Simulation summary

At the r2SCAN shifted to the HSE06 gap level, Cr1 O12 Y6 (R-3) shows a calculated onset above band gap of 0.08 eV, an onset of direct absorption at 10 per μm of 1.97 eV, a direct absorption at 589 nm of 19 per μm and an efficiency of an ideal solar cell 0.5 μm thick by direct absorption of 23.1 %.
At the r²SCAN level, Fe1 Ni2 Ta1 (P4/mmm) shows an electrons per atom (filled shells, Ta 5d) of 4.1, a band centre from the Fermi level (filled shells, Ta 5d) of -3.63 eV, an electrons per atom (filled shells, Fe 3d) of 6.9, a band centre from the Fermi level (filled shells, Fe 3d) of -2.64 eV, an electrons per atom (filled shells, Ni 3d) of 8.8 and a band centre from the Fermi level (filled shells, Ni 3d) of -2.65 eV.
According to r²SCAN, Hf6 N2 O1 (P-31m) has a mean Bader basin volume (Hf) of 17.4 Å³, a mean Bader basin volume (O) of 10.3 Å³ and a mean Bader basin volume (N) of 11.5 Å³.
According to r2SCAN+rVV10, C6H8Cl2N4S2 (P2_1/c) has a hole mass (along b) of 1.4 m_e, a hole mass (at 16° from c) of 1.5 m_e and a hole mass (at 16° from the normal to the bc plane) of 2.6 m_e.
At the HSE level, AgMg2F5 (Cmcm) shows a calculated band gap of 4.28 eV.
According to r²SCAN, Mo5 Pt4 (I4/mmm) has a reflectance (450 nm) of 63 %, a reflectance (550 nm) of 63 %, a reflectance (633 nm) of 65 % and a reflectance (650 nm) of 65 %.
According to r²SCAN, Ga2 Ni1 V1 (P4/mmm) has an electrons per atom (filled shells, V 3d) of 4.1, a band centre from the Fermi level (filled shells, V 3d) of -1.92 eV, an electrons per atom (filled shells, Ni 3d) of 8.8, a band centre from the Fermi level (filled shells, Ni 3d) of -2.15 eV, an electrons per atom (filled shells, Ga 4s) of 1.1 and a band centre from the Fermi level (filled shells, Ga 4s) of -7.55 eV.
According to r2SCAN+rVV10, C26H36N2O10Zn (C2) has an electrons per atom (filled shells, N 2p) of 3.8, a band centre from the valence band top (filled shells, N 2p) of -3.98 eV, an electrons per atom (filled shells, H 1s) of 0.7, a band centre from the valence band top (filled shells, H 1s) of -5.03 eV, an electrons per atom (filled shells, Zn 3d) of 9.9 and a band centre from the valence band top (filled shells, Zn 3d) of -4.02 eV.
At the r²SCAN level, As2 S3 Sb1 Y6 (C2/m) shows a wavelength (dip in reflectance) of 720 nm and a reflectance (dip in reflectance) of 14 %.
According to GW (G0W0@r2SCAN), ScInO3 (Pnma) has a calculated least direct gap of 4.85 eV, a quasiparticle weight at valence top of 0.78, a quasiparticle weight at conduction bottom of 0.83, a calculated band gap with spin-orbit coupling of 4.85 eV and a calculated least direct gap with spin-orbit coupling of 4.85 eV.
According to r²SCAN, Ti3VCo2 (P4/mmm) has a reflectance (450 nm) of 53 %, a reflectance (550 nm) of 52 %, a reflectance (633 nm) of 52 % and a reflectance (650 nm) of 53 %.
At the r2SCAN+U level, Al4 Cr2 Mn3 O12 (C2/m) shows a hole mass (along b) of 11 m_e and a hole mass (at 9° from c) of 29 m_e.